Simulation summary

Hf3TaMn3Fe5 (P3m1)
functional: r²SCAN
orbital-resolved DOS at EF for Hf 5d (eV⁻¹ per Hf atom): 0.32
orbital-resolved DOS at EF for Ta 5d (eV⁻¹ per Ta atom): 0.37
orbital-resolved DOS at EF for Mn 3d (eV⁻¹ per Mn atom): 0.68
orbital-resolved DOS at EF for Fe 3d (eV⁻¹ per Fe atom): 0.33

NaMgBi (P4/nmm)
functional: r²SCAN+rVV10 shifted to the HSE06 gap
long-wavelength refractive index: 3.28
high-frequency dielectric constant: 10.8
index of refraction at 589 nm: 3.98
long-wavelength birefringence: 0.143
Δn(589 nm): 0.180
direct absorption edge (α = 1 μm⁻¹): 0.89 eV

La3CuGa2 (Pnma)
functional: r²SCAN
avg. Bader charge (La): 1.20 e
avg. Bader charge (Cu): -0.81 e
avg. Bader charge (Ga): -1.39 e

Ni2MnPtO8 (P2/m)
functional: r²SCAN+U
Mn–O nearest-neighbor distance: 1.89 Å
Ni–O nearest-neighbor distance: 1.90 Å
Pt–O nearest-neighbor distance: 1.92 Å

CuAgAuGa (F4̄3m)
functional: r²SCAN
avg. Bader vol. (Cu): 11.9 Å^3
avg. Bader vol. (Ag): 16.3 Å^3
avg. Bader vol. (Au): 20.1 Å^3
avg. Bader vol. (Ga): 12.9 Å^3

KAu2F7 (C2/c)
functional: r²SCAN
K 3p PDOS per atom integrated over occupied states: 6.0
centroid of the occupied K 3p PDOS (E_VBM = 0): -9.89 eV
Au 5d PDOS per atom integrated over occupied states: 8.6
centroid of the occupied Au 5d PDOS (E_VBM = 0): -2.75 eV
F 2p PDOS per atom integrated over occupied states: 5.6
centroid of the occupied F 2p PDOS (E_VBM = 0): -2.74 eV

NaZn₃F₇ (C2/c)
functional: r²SCAN + SOC
r²SCAN bandgap including SOC: 3.52 eV

V₄CoRh₄ (I4/mmm)
functional: r²SCAN
formation energy: -0.29 eV/atom

KCuP₂S₅ (P2₁/c)
functional: r²SCAN
K 3p PDOS per atom integrated over occupied states: 6.0
centroid of the occupied K 3p PDOS (E_VBM = 0): -13.62 eV
Cu 3d PDOS per atom integrated over occupied states: 9.8
centroid of the occupied Cu 3d PDOS (E_VBM = 0): -1.35 eV
P 3p PDOS per atom integrated over occupied states: 2.9
S 3p PDOS per atom integrated over occupied states: 4.6

MnNi₂ (I4₁/amd)
functional: r²SCAN
Vzz at the Mn nucleus: -0.18 ×10²¹ V/m²
EFG asymmetry (Mn): 0.06
magnitude of CQ(Mn): 1.43 MHz
highest NQR transition frequency for Mn: 0.429 MHz

C15H14BrNO4 (P1)
functional: r²SCAN+rVV10
energy above the convex hull: 239 meV atom⁻¹
cohesive energy: 4.99 eV/atom
crystallographic density Dx: 1.78 g/cm³

NbAt₄ (C2/m)
functional: r²SCAN+rVV10
avg. Bader vol. (Nb): 16.4 Å^3
avg. Bader vol. (At): 44.5 Å^3

Hg₃GeSe₂F₆ (P3̄m1)
functional: HSE
computed minimum direct band gap: 4.13 eV
computed Eg (with SOC): 3.79 eV
computed minimum vertical band gap in the presence of SOC: 4.15 eV

AcInSn2Br8 (P-1)
functional: r²SCAN+rVV10
formation energy: -1.24 eV/atom

MgPtF₆ (R3̄)
functional: r²SCAN shifted to the HSE06 gap
n(E ⊥ c) at 589 nm: 1.64
c-axis refractive index at 589 nm: 1.66

BaGeF₆ (R3̄m)
functional: r²SCAN
CBM effective mass: 0.62 m₀

Mg₄PdAg₃ (P4/mmm)
functional: r²SCAN
V/N: 17.4 Å^3/atom

FeRh2Ir8 (C2/m)
functional: r²SCAN
shear modulus: 196 GPa
elastic modulus: 492 GPa
negative ratio of transverse to axial strain: 0.25
crystallographic density Dx: 19.5 g/cm³
bulk modulus under hydrostatic loading: 334 GPa
universal anisotropy index A^U: 0.26

Pd₂PtZn₆ (C2/c)
functional: r²SCAN
plasma frequency: 5.47 eV
RMS Fermi velocity: 8.71 ×10⁵ m/s
product of resistivity and mean free path: 15.4 ×10⁻¹⁶ Ω m²
smallest intraband plasma frequency: 4.07 eV
largest intraband plasma frequency: 6.24 eV
product of bulk resistivity and mean free path (ρ0λ) along the optimal axis: 12.3 ×10⁻¹⁶ Ω m²

BaPdInGa (R3m)
functional: r²SCAN
Ba 5p PDOS per atom integrated over occupied states: 5.9
normalized first moment of the occupied Ba 5p projected density of states about EF: -13.90 eV
Pd 4d PDOS per atom integrated over occupied states: 9.4
normalized first moment of the occupied Pd 4d projected density of states about EF: -3.07 eV
In 5s PDOS per atom integrated over occupied states: 1.3
normalized first moment of the occupied In 5s projected density of states about EF: -5.21 eV

RbC10 (Im-3)
functional: HSE
computed minimum direct band gap: 0.85 eV
computed Eg (with SOC): 0.81 eV

MgIn₈Sn₂ (P4/mmm)
functional: r²SCAN
In 5s PDOS per atom integrated over occupied states: 1.4
normalized first moment of the occupied In 5s projected density of states about EF: -4.64 eV
In 5p PDOS per atom integrated over occupied states: 1.8
normalized first moment of the occupied In 5p projected density of states about EF: -3.39 eV
Sn 5s PDOS per atom integrated over occupied states: 1.6
normalized first moment of the occupied Sn 5s projected density of states about EF: -6.50 eV

CaAgAlF₆ (P3̄1c)
functional: r²SCAN
computed minimum direct band gap: 3.55 eV

TaV₄W₃ (Pmmm)
functional: r²SCAN
interband imaginary permittivity ε″ at 0.5 eV: 70
interband imaginary permittivity ε″ at 0.75 eV: 24
interband imaginary permittivity ε″ at 1 eV: 20
interband imaginary permittivity ε″ at 1.25 eV: 21
interband imaginary permittivity ε″ at 1.5 eV: 20
interband imaginary permittivity ε″ at 2 eV: 24

YMgCo2Ge2 (P-3m1)
functional: r²SCAN
shear modulus: 65.6 GPa
elastic modulus: 163 GPa
negative ratio of transverse to axial strain: 0.24
crystallographic density Dx: 6.42 g/cm³
bulk modulus under hydrostatic loading: 103 GPa
universal anisotropy index A^U: 1.0

YAgSi (Pnma)
functional: r²SCAN
avg. Bader charge (Y): 1.68 e
avg. Bader charge (Ag): -0.54 e
avg. Bader charge (Si): -1.13 e

YScCr₂Si₂C (Cm)
functional: r²SCAN
plasma frequency: 1.90 eV
RMS Fermi velocity: 2.44 ×10⁵ m/s
product of resistivity and mean free path: 35.1 ×10⁻¹⁶ Ω m²
smallest intraband plasma frequency: 1.22 eV
largest intraband plasma frequency: 2.52 eV
product of bulk resistivity and mean free path (ρ0λ) along the optimal axis: 20.2 ×10⁻¹⁶ Ω m²

LaMg₂Ir (Cmcm)
functional: r²SCAN
avg. Bader charge (La): 1.22 e
avg. Bader charge (Mg): 1.11 e
avg. Bader charge (Ir): -3.44 e

Ni₆ZnIn (P4/mmm)
functional: r²SCAN
single-crystal elastic constant C11: 306 GPa
single-crystal elastic constant C12: 84.5 GPa
single-crystal elastic constant C13: 157 GPa
single-crystal elastic constant C33: 230 GPa
single-crystal elastic constant C44: 117 GPa
single-crystal elastic constant C66: 39.9 GPa

CaZnGa₃ (I4mm)
functional: r²SCAN
orbital-resolved DOS at EF for Ca 3d (eV⁻¹ per Ca atom): 0.18
orbital-resolved DOS at EF for Zn 3d (eV⁻¹ per Zn atom): 0.008
orbital-resolved DOS at EF for Ga 4s (eV⁻¹ per Ga atom): 0.039
orbital-resolved DOS at EF for Ga 4p (eV⁻¹ per Ga atom): 0.18

Ca₇Al₁₃ (P3̄m1)
functional: r²SCAN
Al 3p PDOS per atom integrated over occupied states: 2.6
normalized first moment of the occupied Al 3p projected density of states about EF: -2.76 eV

La₂CCl (R3̄m)
functional: r²SCAN
single-crystal elastic constant C11: 116 GPa
single-crystal elastic constant C12: 39.6 GPa
single-crystal elastic constant C13: 49.9 GPa
single-crystal elastic constant C33: 99.1 GPa
single-crystal elastic constant C44: 41.4 GPa
single-crystal elastic constant C14: 15.8 GPa